Simulation summary

An O atom (in C4H12NO3Si; bonded to 2 O; accepting an H bond from O) of the adsorbed product of the step O-SiH2(NHtBu)* + O3 → O-SiH(NHtBu)(OOOH)* (earlier: SiH2(NHtBu)2 binds at O-H and loses NHtBu as tBuNH2) on (101) surface of α-cristobalite SiO$_2$ with a single-silanol density of 4.9 nm⁻² (θ = 0.61 nm⁻²) was studied in r2SCAN+rVV10 (remark: the product may have lower forms), where its d$_{min}$(O–O) equals 1.42 Å, its d$_{max}$(O–O) equals 1.46 Å, its H···A contact length of the accepted hydrogen bond (D = O) equals 2.27 Å and its perpendicular height above the outermost heavy atom of the adsorbate-free substrate equals 1.3 Å.